First-principles data

We ran DFT (r2SCAN) on CoRh2Pt6 [C2/m] and found that its unsigned on-site spin magnetic moment (Co, w/ SOC) is 2.28 μB, its unsigned on-site spin magnetic moment (Rh, w/ SOC) is 0.89 μB and its unsigned on-site spin magnetic moment (Pt, w/ SOC) is 0.22 μB.
We ran DFT (r2SCAN) on Co14 Ir1 Rh1 [P4/mmm, tetragonal] and found that its unsigned on-site spin magnetic moment (Rh, w/ SOC) is 0.90 μB, its unsigned on-site spin magnetic moment (Ir, w/ SOC) is 0.78 μB and its net spin moment μ<sub>S</sub> from a spin-orbit calculation is 28.15 μB per formula unit.
When Fe1 Ni2 Pt1 [P4/mmm, tetragonal] is calculated with DFT (r2SCAN), the unsigned on-site spin magnetic moment (Fe, w/ SOC) is 3.35 μB, the unsigned on-site spin magnetic moment (Ni, w/ SOC) is 0.90 μB, the unsigned on-site spin magnetic moment (Pt, w/ SOC) is 0.38 μB and the net spin moment μ<sub>S</sub> from a spin-orbit calculation is 5.29 μB per formula unit.
When Cs2 O8 P2 U1 [P-3m1, trigonal] is calculated with r²SCAN+U, the unsigned on-site spin magnetic moment (U, w/ SOC) is 1.59 μB and the net spin moment μ<sub>S</sub> from a spin-orbit calculation is 1.89 μB per formula unit.
We ran r²SCAN+U on Ca3AcTi4O12 [Pm] and found that its unsigned on-site spin magnetic moment (Ti, w/ SOC) is 0.19 μB and its net spin moment μ<sub>S</sub> from a spin-orbit calculation is 1.00 μB per formula unit.
We ran r²SCAN+rVV10 on Br5 Cs1 Li1 Np1 [P-1, triclinic] and found that its unsigned on-site spin magnetic moment (Np, w/ SOC) is 3.62 μB and its net spin moment μ<sub>S</sub> from a spin-orbit calculation is 3.88 μB per formula unit.
When La2MnIr3As4 [P-4m2] is calculated with DFT (r2SCAN), the unsigned on-site spin magnetic moment (Mn, w/ SOC) is 3.79 μB.
We ran r²SCAN+U+rVV10 on Br6 Mg1 Mn1 Pb1 [P-31c, trigonal] and found that its unsigned on-site spin magnetic moment (Mn, w/ SOC) is 4.55 μB.
When Ba1 F8 Re1 [P4/nmm, tetragonal] is calculated with DFT (r2SCAN), the unsigned on-site spin magnetic moment (Re, w/ SOC) is 0.48 μB.
We ran DFT (r2SCAN) on Ti6WSn [Amm2] and found that its unsigned on-site spin magnetic moment (W, w/ SOC) is 0.18 μB.
When CsEuHgTe3 [Cmcm] is calculated with r²SCAN+rVV10, the unsigned on-site spin magnetic moment (Eu, w/ SOC) is 6.57 μB.
We ran DFT (r2SCAN) on Mg1 Ni1 Pt2 [Cmmm, orthorhombic] and found that its unsigned on-site spin magnetic moment (Ni, w/ SOC) is 0.87 μB, its unsigned on-site spin magnetic moment (Pt, w/ SOC) is 0.16 μB and its net spin moment μ<sub>S</sub> from a spin-orbit calculation is 1.09 μB per formula unit.